First-principles data

Within PW91, ordered LiInS0.5Se1.5 (C2) is found to have a hole mass (harmonic mean over directions) of 0.457 m_e.
Within DFT-PBE, LaScAl2O6 (I-42m) is found to have a hole mass (harmonic mean over directions) of 1.076 m_e.